DFT results

The (10-12) surface of La2PtAs2 (P63/mmc) (ending in La over half a plane of Pt and As) was studied in r²SCAN+rVV10, where its Δz of surface La (positive away from the slab center) equals -0.28 Å.
the C₂H₇FeO₈P (010) surface (P2₁/c) (top layer H, then O) was studied in r²SCAN+U+rVV10, where its Δz of surface H (positive away from the slab center) equals 0.13 Å.
Within DFT-r2SCAN, the SrAu₃Ge (100) surface (P4/nmm) (top layer half a plane of Au, then SrAuGe) is found to have a Δz of surface Au (positive away from the slab center) of -0.37 Å.
Within r²SCAN+U, the SmTiO₃ (010) surface (Pnma) (top layer half a plane of SmO, then O) is found to have a Δz of surface Sm (positive away from the slab center) of -0.31 Å and a Δz of surface O (positive away from the slab center) of -0.11 Å.
the HgCdTeS (112̄0) surface (R3m) (top layer HgCdTeS, then HgCdTeS) was studied in r²SCAN+rVV10, where its Δz of surface S (positive away from the slab center) equals -0.23 Å, its Δz of surface Cd (positive away from the slab center) equals -0.80 Å, its Δz of surface Hg (positive away from the slab center) equals -0.31 Å and its Δz of surface Te (positive away from the slab center) equals 0.53 Å.
the C15 YRh₂ (110) surface (top layer half a plane of Rh, then YRh) was studied in DFT-r2SCAN, where its Δz of surface Rh (positive away from the slab center) equals -0.21 Å.
Within DFT-r2SCAN, the Ba₂Ru₇O₁₈ (010) surface (P1̄) (top layer half a plane of RuO₂, then O) is found to have a Δz of surface Ru (positive away from the slab center) of -0.13 Å.
The (011) surface of C6H12Ga4O18P6 (P-1) (ending in half a plane of O over O, P, H, GaHO, half a plane of O and C) was studied in r²SCAN+rVV10, where its Δz of surface O (positive away from the slab center) equals 0.03 Å.